[r²SCAN+rVV10//rev-vdW-DF2] the reaction W(Cp)* → W* + (Cp)* on W(110) (remark: the same calculation in rev-vdW-DF2 missed its lab check; no saddle, and the path may rise further): forward barrier on the proposed reaction coordinate, measured from the adsorbed reactant = 0.14 eV
[r²SCAN+rVV10//rev-vdW-DF2] elementary step SiH3F* + * → SiH2F* + H* on Mo3Si(110) with Si termination (remark: the same calculation in rev-vdW-DF2 missed its lab check; no saddle was found on the path; the top lies below the separated reactants or products): forward barrier on the proposed reaction coordinate, measured from the adsorbed reactant = 0.25 eV, E_max(proposed path) − E(gas-phase reactant) = -1.47 eV
[RPBE//rev-vdW-DF2] SiHI(ads) → SiI(ads) + H(ads) on hexagonal MoSi2(10-11) (Si termination) (remark: the surface itself rearranges; no saddle was found on the path; the top lies below the separated reactants or products): forward barrier on the proposed reaction coordinate, measured from the adsorbed reactant = -0.03 eV
[optB88-vdW//rev-vdW-DF2] elementary step AlH(CH3)2Cl* + * → Al(CH3)2Cl* + H* on Al3Ti(110) with Al termination (remark: the same calculation in rev-vdW-DF2 missed its lab check; no saddle was found on the path; the top lies below the separated reactants or products): forward barrier on the proposed reaction coordinate, measured from the adsorbed reactant = 0.09 eV
[r²SCAN+rVV10//rev-vdW-DF2] decomposition of surface-bound Ru(CH3)Cl(CO)3 to surface-bound RuCl(CO)3 and CH3 on aluminum-terminated RuAl(100) (remark: the same calculation in rev-vdW-DF2 missed its lab check; no saddle, as the path falls straight to the products): forward barrier on the proposed reaction coordinate, measured from the adsorbed reactant = 0.33 eV
[r²SCAN+rVV10//rev-vdW-DF2] surface dissociation step Ti(NH2)I3* + * → Ti(NH2)I2* + I* on N/Ti-terminated TiN(100) (remark: the same calculation in rev-vdW-DF2 missed its lab check; no saddle was found on the path): forward barrier on the proposed reaction coordinate, measured from the adsorbed reactant = 0.61 eV
[RPBE//rev-vdW-DF2] Mo(NH)F2(ad) → Mo(HF)NF(ad) step on the Mo/N termination of β-Mo2N(001) (remark: no saddle, and the path may rise further; the top lies below the separated reactants or products): forward barrier on the proposed reaction coordinate, measured from the adsorbed reactant = 1.51 eV
[rev-vdW-DF2] SiHI3* → SiI3* + H* on Cu(111) (remark: this method missed its lab check; it probably has a faster way to split; no saddle was found on the path; further bonds break past the saddle): forward barrier on the proposed reaction coordinate, measured from the adsorbed reactant = 0.18 eV, E_max(proposed path) − E(gas-phase reactant) = -0.68 eV
[optB88-vdW//rev-vdW-DF2] step Al(CH3CH(CH2)CH3)F2* → AlF2* + CH3CH(CH2)CH3* on the Al/Ir-terminated IrAl(110) surface (remark: the same calculation in rev-vdW-DF2 missed its lab check; an earlier saddle may be higher; no saddle was found on the path): forward barrier on the proposed reaction coordinate, measured from the adsorbed reactant = 0.50 eV, E_max(proposed path) − E(gas-phase reactant) = -1.85 eV
[rev-vdW-DF2] Zn(C2H5)* → Zn* + C2H5* on Ir(111) (remark: this method missed its lab check; no saddle, as the path falls straight to the products): forward barrier on the proposed reaction coordinate, measured from the adsorbed reactant = 0.17 eV
[RPBE//rev-vdW-DF2] reaction Ru(dmbd)(CO)* → Ru(CO)* + dmbd* on Ru(0001), dmbd: 2,3-dimethylbutadiene (remark: no saddle, as the path falls straight to the products): forward barrier on the proposed reaction coordinate, measured from the adsorbed reactant = 0.78 eV
[RPBE//rev-vdW-DF2] the reaction SiH2OC(CH3)(CHC(CH3)(O))* → SiHOC(CH3)(CHC(CH3)(O))* + H* on Si-terminated CoSi2(111) (remark: no saddle, as the path falls straight to the products; the top lies below the separated reactants or products): forward barrier on the proposed reaction coordinate, measured from the adsorbed reactant = -0.07 eV
[r²SCAN+rVV10//rev-vdW-DF2] elementary step SiHBr2* + * → SiHBr* + Br* on TaSi2(10-12) with Si termination (remark: the same calculation in rev-vdW-DF2 missed its lab check; no saddle was found on the path): forward barrier on the proposed reaction coordinate, measured from the adsorbed reactant = 0.10 eV
[r²SCAN+rVV10//rev-vdW-DF2] the reaction SiClI2* → SiClI* + I* on Ni-terminated δ-Ni2Si(100) (axes b < a < c) (remark: the same calculation in rev-vdW-DF2 missed its lab check; a bond is so stretched that an adsorbate may be little more than its pieces; the path may not begin at the reactant's pose; no saddle was found on the path): forward barrier on the proposed reaction coordinate, measured from the adsorbed reactant = 0.03 eV
[optB88-vdW//rev-vdW-DF2] elementary step SiBr2CH3* + * → SiBrCH3* + Br* on NbSi2(10-12) with Si termination (remark: the same calculation in rev-vdW-DF2 missed its lab check; no saddle, as the path falls straight to the products): forward barrier on the proposed reaction coordinate, measured from the adsorbed reactant = 0.11 eV
[RPBE//rev-vdW-DF2] surface reaction SiH2F* → SiHF* + H* on the Si-terminated IrSi(011) surface (axes b < a < c) (remark: no saddle, as the path falls straight to the products): forward barrier on the proposed reaction coordinate, measured from the adsorbed reactant = 0.33 eV